DFT results

[GGA-PBEsol] CoF4Mn (Cmmm), -0.8% uniaxial strain along [100]: longest F–X distance (X = first-shell neighbor) = 2.098 Å, mean transverse strain ε_trans = 0.191 %
[PET-OMat-S (machine-learned potential)] CaCoFeSb2 (I-4m2) (remark: not the ground state): B0 = 72 GPa
[HSE06@PBE] As3Ga2In4P3 (Cm), -1% biaxial strain in the (001) plane: calculated bandgap energy = 1.02 eV
[r2SCAN+D4] CsKSe (F-43m): E_form = -1.23 eV per atom
[PBE+D3(BJ)] Br4CuGa (C2/m), -0.5% uniaxial strain along [010]: lattice parameter b = 3.734 Å, c-axis lattice parameter = 6.485 Å, D_calc = 5.086 g/cc, avg. NN distance rNN = 2.562 Å, minimum first-shell distance around Cu = 2.638 Å, longest Cu–X distance (X = first-shell neighbor) = 2.641 Å
[GW (G₀W₀@PBE)] AlGa2NP2 (Imm2): calculated Eg (direct) = 1.067 eV
[PET-OMAD-S (machine-learned potential)] ordered Cd0.5Hg0.5Te (Pmc21), +2.4% uniaxial strain along [100]: cell volume per atom = 34.6 A^3/atom
[r2SCAN+rVV10] Co3NiSi4 (R3): calculated bandgap energy = 0.00 eV
[r²SCAN] ordered Si0.5Ge0.5 (P-6m2): cell volume per atom = 21.3 A^3/atom
[MACE-MPA-0 (machine-learned potential)] I6KPb2Tl (P4/mmm), on the lattice of CsKPb2I6 (remark: without LO-TO splitting): highest optical phonon frequency at Γ = 124 cm-1
[GGA-PBE] FeMnNi2 (Pmmm), -3.6% uniaxial strain along [001], other dimensions held: N(E) within ~0.2 eV of EF = 1.008 states/eV per atom, spin polarisation in the vicinity of the Fermi level = -18.17 %, max. atomic spin moment ms = 3.151 Bohr magnetons, E_strained − E_unstrained = 10.15 meV per atom, uniaxial stress (tension positive) = -7.038 GPa
[GW (G₀W₀@PBE)] cassiterite (tin dioxide): calculated bandgap energy = 2.18 eV; vs measured: band gap 3.62 eV (300 K)